{"compound": "tetragonal BaTiO3 with Pb replacing Ba at the 180° domain wall on (100)", "system": "film lattice parameters a and b pinned to SrTiO3, defect charge 0, on site (0, 0, 0) of the non-polar prototype cell, one defect in every 65 Å² of wall plane, wall held planar throughout its motion", "method": "LDA on r²SCAN+rVV10 geometries", "remark": "not checked against measurements; may not be converged with the cell's length", "domain-wall motion barrier without the defect, for the same wall area [eV]": 0.378}
{"compound": "Y substituting for Hf at the 180° domain wall on (010) in ferroelectric orthorhombic (Pca2_1) HfO2", "system": "tetragonal pattern preserved, polar layers aligned, ε = +1% biaxial ⊥ polar axis, q = -1, site (0, 0, 0) in the non-polar parent cell, 53 Å² of wall per defect, O kept within its cation tetrahedron during wall motion", "method": "PBEsol on r²SCAN+rVV10 geometries", "remark": "not checked against measurements", "domain-wall motion barrier without the defect, for the same wall area [eV]": 0.288}